Calculated properties

amorphous HfO2 with 6.7 OH per nm², reaction Hf(NMe2)4 → HfC8H24N4(H)* (in which the surface's O-H bond parts, with what it took from the surface in brackets; Hf(NMe2)4 = tetrakis(dimethylamido)hafnium) at a full inhibitor layer of pinacolborane (bound by HBpin + H* → BC6H12O2* + H2; 3.3 per nm²), 1.19 nm² cell
functional: r2SCAN+rVV10
remark: one patch of a glass that a learned potential made
interatomic distance between the reacting nitrogen and hydrogen atoms at the transition state: 1.30 Å
interatomic distance between the reacting oxygen and hydrogen atoms at the transition state: 1.34 Å